DFT results

With r²SCAN+D3(BJ), we obtain for a neutral missing tin atom in niobium tin selenide NbSnSe4 (#164) (calculated in a cell of 24 atoms) an average nearest-neighbor outward relaxation at the defect site of -0.029 Å and a displacement d_max of the most displaced host atom of 0.032 Å.